When a neutral Zr-on-Zn antisite in Zr5Zn2Sn [Fmmm] (32-atom cell) is calculated with DFT-r2SCAN, the DOS within ~0.4 eV of E_F is 1.062 states/eV per atom.
We ran DFT-r2SCAN on BaPtSn₃ [No. 107] and found that its DOS within ~0.4 eV of E_F is 0.327 states/eV per atom.
When a Cu atom occupying a Pd lattice site (CuPd) in B20 PdAl (substitution level 1/16) is calculated with MACE-MPA-0 (machine-learned potential), the substitution energy E_sub is 1.36 eV.
We ran DFT-r2SCAN on a neutral Ru-on-Ga antisite defect (RuGa) in Sc₃RuCo₂Ga₃ [No. 157] (relative to the pure elements, supercell of 27 atoms) and found that its E_f is 1.35 eV.
When Pb substituting for Ta (11-fold site) in Ta5Si3 [Fmmm] (1 in 20) is calculated with DFT-PBEsol, the substitution energy E_sub is 4.38 eV.
When the (100) Ba₂Sr₈Mg surface [No. 12] (8.3 Å slab) is calculated with DFT-PBEsol, the DOS within ~0.2 eV of E_F is 1.477 states/eV per atom.
We ran MACE-MPA-0 (machine-learned potential) on the (010) LaTaN₂O surface [No. 11] (7.8 Å slab) and found that its surface formation energy is 1.02 J/m^2.
When Pt₈In [No. 139] is calculated with DFT-PBEsol, the C33 is 329.5 GPa, the C44 is 93.49 GPa, the Voigt-Reuss-Hill Poisson ratio ν_VRH is 0.370, the longitudinal wave speed c_L in a polycrystal is 4.234 km s⁻¹, the v_t (polycrystal) is 1.925 km s⁻¹ and the Debye temperature (elastic) is 259.6 K.
We ran r²SCAN+rVV10 on the (100) FePdP surface [No. 129] (7.2 Å slab) and found that its net magnetization is 0.77 Bohr magnetons per atom.
We ran r²SCAN0 on a Si atom occupying a N lattice site (SiN) (site 1 of 3) in Ga₃AlN₃P [No. 6] (substitution level 1/12) (remark: doubtful) and found that its computed largest eigenvalue gap in the neighborhood of the Fermi level is 1.360 eV and its computed gap between the highest occupied and lowest unoccupied levels is 1.360 eV.
When Si substituting for Ga (site 2 of 3) in In3Ga3N4As2 [P3m1] (1 in 9) is calculated with DFT (LDA), the DOS within ~0.4 eV of E_F is 0.158 states/eV per atom.
When W substituting for Ba in Ba2BiTaO6 [R-3] (1 in 6) is calculated with DFT-HSE06, the substitution energy E_sub is 6.97 eV.
When a Pb atom occupying a Ga lattice site (PbGa) (4-fold site) in Ba₂Au₄ZnGa₃ [No. 21] (substitution level 1/9) is calculated with DFT-r2SCAN, the substitution energy E_sub is 0.24 eV.
When the (112̄0) Ca₂BiSb surface [No. 160] (7.3 Å slab) is calculated with DFT-r2SCAN, the surface formation energy is 0.73 J/m^2.
When ZnSe is calculated with GW (G0W0 from r²SCAN), the computed largest eigenvalue gap in the neighborhood of the Fermi level is 2.409 eV and the computed gap between the highest occupied and lowest unoccupied levels is 2.409 eV. As measured, it has a band gap of 2.8 eV (bulk).
When Rb₂TiBr₂Cl₄ [No. 139] is calculated with PET-OMat-S+D3(BJ) (machine-learned potential), the modulus of rigidity (Hill average) is 7.27 GPa, the E_Hill is 18.74 GPa, the maximum zone-centre phonon frequency ω_max of the modelled cell is 324.8 cm^-1, the ΔE_mix vs. Fm3̄m Rb₂TiBr₆ and Fm3̄m Rb₂TiCl₆ is 2.499 meV atom⁻¹, the Voigt-Reuss-Hill Poisson ratio ν_VRH is 0.289 and the longitudinal wave speed c_L in a polycrystal is 2.718 km s⁻¹.
When a Ti atom occupying a Hf lattice site (TiHf) in Cs₂Ag₂HfSe₄ [No. 21] (substitution level 1/4) is calculated with DFT-PBEsol, the substitution energy E_sub is 0.33 eV.
When Bi substituting for Te (site 5 of 6) in Cd3Zn5Te8 [Pmm2] (1 in 16) is calculated with DFT-HSE06 (remark: doubtful), the computed largest eigenvalue gap in the neighborhood of the Fermi level is 1.019 eV.
We ran HSE12s on a Fe atom occupying a Ni lattice site (FeNi) in SrNi₂F₆ [No. 162] (substitution level 1/6) (remark: doubtful) and found that its computed largest eigenvalue gap in the neighborhood of the Fermi level is 4.377 eV.
When the (001) orthorhombic perovskite LaYO₃ surface (8.8 Å slab) is calculated with DFT-HSE06, the surface formation energy is 1.14 J/m^2.
When ordered Hf₀.₅Ti₁.₅Ge [No. 42] is calculated with rev-vdW-DF2, the DOS within ~0.4 eV of E_F is 0.955 states/eV per atom.
When a neutral vacant Ag site (VAg) in BaLa₃Ag₄ [No. 123] (relative to the pure elements, supercell of 32 atoms) is calculated with WC (remark: doubtful: it includes the strain energy of another functional's geometry), the E_f is 1.15 eV.
When a neutral vacant Se site (VSe) (site 5 of 7) in ordered Cd₀.₈₇₅Hg₀.₁₂₅Se₀.₈₇₅Te₀.₁₂₅ [No. 8] (relative to the pure elements, supercell of 32 atoms) is calculated with r²SCAN+rVV10 (remark: doubtful: it includes the strain energy of another functional's geometry), the E_f is 3.15 eV.
When Hf₂S [No. 194] is calculated with DFT-PBEsol, the DOS within ~0.4 eV of E_F is 0.486 states/eV per atom.
We ran PET-OMat-S (machine-learned potential) on Mg2InAsN4 [Pmn21] and found that its formation energy from the elements is -0.40 eV/atom.
When Bi substituting for Si in Mg2SiTe4 [I-42m] (1 in 8) is calculated with rev-vdW-DF2, the net spin magnetic moment per cell is 0.998 μ_B and the largest single-site spin moment (m_max) is 0.101 μ_B.
We ran DFT-HSE06 on a neutral Zn-on-Mg antisite defect (ZnMg) (site 2 of 2) in ordered Mg₀.₅Zn₀.₅O [No. 65] (supercell of 24 atoms) and found that its computed largest eigenvalue gap in the neighborhood of the Fermi level is 3.486 eV and its computed gap between the highest occupied and lowest unoccupied levels is 3.486 eV. When Mg0.5Zn0.5O (alloy) is measured, the band gap is 4.5 eV (film, metastable solid solution).
When the (111) delta-TiH₂ surface (7.6 Å slab) is calculated with DFT (LDA), the electron work function is 4.49 eV.
When Ir5Co [P-62m] is calculated with MACE-MPA-0 (machine-learned potential) (remark: not the ground state), the C44 is 126.7 GPa, the Voigt-Reuss-Hill Poisson ratio ν_VRH is 0.302, the longitudinal wave speed c_L in a polycrystal is 5.229 km s⁻¹, the v_t (polycrystal) is 2.786 km s⁻¹ and the Debye temperature (elastic) is 385.1 K.
We ran DFT-HSE06 on ordered Cd₀.₅Zn₀.₅Se₀.₈₇₅Te₀.₁₂₅ [No. 6] and found that its computed largest eigenvalue gap in the neighborhood of the Fermi level is 1.532 eV and its computed gap between the highest occupied and lowest unoccupied levels is 1.532 eV.
We ran DFT-r2SCAN on a neutral vacant Cu site (VCu) (next to 2 Co, 3 Cu and 7 Ni) in CoNi₄Cu₃ [No. 10] (supercell of 32 atoms) and found that its average outward relaxation of the first-neighbor shell around the defect is -0.035 Å and its largest atomic shift in the host crystal is 0.073 Å.
When Mg2Ni3In [P63/mmc] is calculated with DFT-PBEsol, the wavenumber of the lowest-lying optical phonon at the Brillouin zone centre (negative if imaginary) is 75.61 cm^-1.